First-principles data

[PET-OMat-S (machine-learned potential)] orthorhombic Hf2PtRe [Cmmm]: elastic modulus C44 = 82.98 GPa, isotropic Poisson ratio (VRH) = 0.306, isotropic aggregate VP = 4.190 km s⁻¹, S-wave velocity of the polycrystalline material = 2.213 km s⁻¹, θD from elastic constants = 281.5 K
[HISS] rhombohedral CdMgTe4Zn2 [R3m]: calculated widest gap in the density of states around EF = 2.174 eV, calculated energy separation between the highest filled and lowest empty states = 2.174 eV